Simulation summary

Compound, Symmetry, Theory, Elastic modulus C44 [GPa], Hill-averaged Poisson ratio, vL (polycrystal) [km s⁻¹], Aggregate shear-wave velocity VS [km s⁻¹], Elastic-constant Debye temperature TD [K]
Tl2ClBr, "R-3m, #166", PET-OMat-S (machine-learned potential), 11.06, 0.328, 2.158, 1.093, 109.7